Simulation summary

According to CCSD(T)//ωB97X-D3(BJ), the gas-phase dissociative ionization e⁻ + Mo(NH2)3 → Mo(NH2)2 + NH2⁺ + 2 e⁻ (remark: not checked against measurements) has a thermochemical threshold energy at 0 K of 14.71 eV.

At the B2GP-PLYP-D3(BJ)//ωB97X-D3(BJ) level, the gas-phase dissociative electron attachment e⁻ + MnCp(NH2) → Mn(NH2) + Cp⁻ (remark: not checked against measurements; a ground state's spin is unsure) shows a thermochemical threshold energy at 0 K of 1.60 eV.

At the PBE0-D3(BJ)//ωB97X-D3(BJ) level, the gas-phase dissociative ionization e⁻ + TaMeCl2 → TaCl2⁺ + CH3 + 2 e⁻ (remark: not checked against measurements; a ground state's spin is unsure) shows a thermochemical threshold energy at 0 K of 10.76 eV.

According to ωB97M-V//ωB97X-D3(BJ), the fragmentation of an isolated S(OH)₂ molecule into S(OH)⁻ and OH upon electron attachment (remark: not checked against measurements) has a thermochemical threshold energy at 0 K of 1.59 eV.